DFT results

According to r²SCAN, N4 Pa3 Te1 in R-3m has a V/N of 17 Å³ per atom.
According to r2SCAN+rVV10, Cs2 Hf5 O12 Rb2 in P-3 has a V/N of 16 Å³ per atom.
At the r2SCAN+rVV10 level, Pb1 S2 Sr1 in R-3m shows a V/N of 27 Å³ per atom.
According to r²SCAN, Be2 P4 Si1 Sn1 in I-4 has a V/N of 18 Å³ per atom.
At the r2SCAN+rVV10 level, Mn1 Pd3 Te8 in C2/m shows a V/N of 25 Å³ per atom.
According to r²SCAN, As4 Hf1 O20 Sc4 Si1 in Imma has a V/N of 11 Å³ per atom.
At the r²SCAN level, B4 Sc1 in P4/mbm shows a V/N of 9 Å³ per atom.
At the r²SCAN level, Ag1 Cu1 Pt2 Rb2 in Pmmn shows a V/N of 28 Å³ per atom.